Calculated properties

We ran hybrid DFT (HSE06) on Ti4PtLi (P4/mmm) (remark: doubtful: it relaxed to a cell whose proportions differ from the given one's by over 8%) and found that its formation energy per atom is -0.29 eV atom⁻¹.
We ran SCAN on Li2AgIrCl6 (No. 164) (remark: doubtful: it includes the strain energy of another functional's geometry) and found that its formation energy per atom is -1.08 eV atom⁻¹.
We ran DFT (LDA) on Zr4Ti4SiGe3 (No. 107) (remark: doubtful: it includes the strain energy of another functional's geometry) and found that its formation energy per atom is -0.80 eV atom⁻¹.
When K3BrI2 (No. 164) is calculated with BLYP, the formation energy per atom is -1.87 eV atom⁻¹.
When ordered Cd0.25Zn0.75Te (No. 115) is calculated with DFT-PBEsol, the formation energy per atom is -0.39 eV atom⁻¹.
We ran hybrid DFT (HSE06) on Cu2Al2Te3S (No. 5) and found that its formation energy per atom is -0.60 eV atom⁻¹.
When Pt5In (P-62m) is calculated with OFR2, the formation energy per atom is -0.21 eV atom⁻¹.
We ran PET-OMat-S (machine-learned potential) on MgSc2Sn (No. 123) and found that its formation energy per atom is -0.42 eV atom⁻¹.
We ran SCAN on Sn4TiS4Se6 (No. 156) (remark: doubtful: it includes the strain energy of another functional's geometry) and found that its formation energy per atom is -0.57 eV atom⁻¹.
We ran PET-OMat-S (machine-learned potential) on LiYSn2 (No. 139) and found that its formation energy per atom is -0.52 eV atom⁻¹.
We ran hybrid DFT (HSE06) on ScPdSi (No. 194) (remark: doubtful: it includes the strain energy of another functional's geometry) and found that its formation energy per atom is -1.04 eV atom⁻¹.
When LaScO3 (P63/mmc) is calculated with r2SCAN+rVV10, the formation energy per atom is -3.78 eV atom⁻¹.
When Al2Co3RhNi2 (No. 69) is calculated with DFT-PBEsol, the formation energy per atom is -0.29 eV atom⁻¹.
When Ag5Al (P-62m) is calculated with DFT-PBEsol, the formation energy per atom is -0.07 eV atom⁻¹.
When Sn3CuO4 (Amm2) is calculated with rVV10, the formation energy per atom is -1.19 eV atom⁻¹.
We ran DFT-PBEsol on AlB3As4 (No. 8) and found that its formation energy per atom is 0.03 eV atom⁻¹.
We ran optPBE-vdW on MgAgInTe3 (Cm) and found that its formation energy per atom is -0.47 eV atom⁻¹.
We ran OFR2 on In3AsSb2 (No. 164) and found that its formation energy per atom is -0.07 eV atom⁻¹.
When Li2BaSrP2 (No. 164) is calculated with SevenNet-l3i5 (machine-learned potential), the formation energy per atom is -0.96 eV atom⁻¹.
We ran DFT (LDA) on ZrAl2Ga (No. 139) and found that its formation energy per atom is -0.54 eV atom⁻¹.
When TiNb3S5Se3 (No. 156) is calculated with hybrid DFT (HSE06) (remark: doubtful: it includes the strain energy of another functional's geometry), the formation energy per atom is -1.11 eV atom⁻¹.
When BSiAsN4 (No. 146) is calculated with DFT-PBEsol, the formation energy per atom is -0.45 eV atom⁻¹.
When Y3Si2 (No. 166) is calculated with optB88-vdW, the formation energy per atom is -0.40 eV atom⁻¹.
We ran DFT-PBEsol on Rb2CuBi (No. 63) and found that its formation energy per atom is -0.17 eV atom⁻¹.
When RbCsSc2S4 (No. 187) is calculated with DFT (r2SCAN), the formation energy per atom is -2.01 eV atom⁻¹.
When LaAl4AgS8 (No. 160) is calculated with LAK (remark: doubtful: it includes the strain energy of another functional's geometry), the formation energy per atom is -1.33 eV atom⁻¹.
We ran MACE-MPA-0 (machine-learned potential) on PdNiSn4 (P4/mmm) and found that its formation energy per atom is -0.27 eV atom⁻¹.
We ran DFT (r2SCAN) on Cu2GaSi (No. 123) and found that its formation energy per atom is 0.13 eV atom⁻¹.
We ran DFT (r2SCAN) on KNaC2N2 (No. 26) and found that its formation energy per atom is -0.30 eV atom⁻¹.
When InB5P4As2 (No. 156) is calculated with MS0, the formation energy per atom is -0.29 eV atom⁻¹.
We ran rev-vdW-DF2 on Hg6S5Se (P31m) and found that its formation energy per atom is -0.20 eV atom⁻¹.
We ran hybrid DFT (HSE06) on Cs5ClI4 (Immm) and found that its formation energy per atom is -1.82 eV atom⁻¹.